First-principles data

[PBE0@PBE] ZnGeCl₆, atomically thin sheet: valence band maximum below the vacuum level = 9.21 eV
[PBE+rVV10L] W2MoS6, sheet, +1.2% uniaxial strain along a shortest lattice vector: valence band maximum below the vacuum level = 5.80 eV